Calculated properties

Ag2InBS4 (space group I-4) by r2SCAN => ΔE_f -0.5 eV atom⁻¹
CoCr3Nb2 (space group No. 166) by PBEsol (remark: without LO-TO splitting) => highest Γ-point phonon frequency 368 1/cm
AlCoCaSr (space group No. 8) by HSE12 => calculated bandgap 0.0 eV
Ti3Ta (space group No. 139), lattice fixed to that of TaAl3 by PBEsol => bulk resistivity × MFP, basal plane 7.215 10⁻¹⁶ Ω m², bulk resistivity × MFP, c direction 5.106 10⁻¹⁶ Ω m²
PtSSe (space group No. 12), biaxially strained by +2.4% in the (100) plane by HSE06+D3(BJ) => V/N 21 Å^3/atom
CdAt3 (space group No. 5) by r2SCAN => ΔE_f -0.7 eV atom⁻¹
ScBiSeTe2 (space group No. 166) by r2SCAN+rVV10 => crystal density 6.393 g/cm^3, mean nearest-neighbor separation 2.918 Å, length of lattice vector a 4.155 Å, average distance from the Sc site to its 6 nearest neighbors 2.870 Å
GaCd2NaSe3S (space group No. 8) by r2SCANh => calculated direct gap E_g,dir 2.243 eV
GaAl3N3Bi (space group No. 156) by rVV10 => lowest optical phonon frequency at Γ (imaginary shown as negative) 32.16 1/cm
Pt4Ti3 (space group No. 139) by r2SCAN (remark: without LO-TO splitting) => highest Γ-point phonon frequency 277 1/cm
CaF2-type NiSi2, [110] axis strained uniaxially by +1% by vdW-DF2 (remark: without LO-TO splitting) => highest Γ-point phonon frequency 271 1/cm
WC-type HfS (space group No. 187) by M06-SX => calculated bandgap 0.0 eV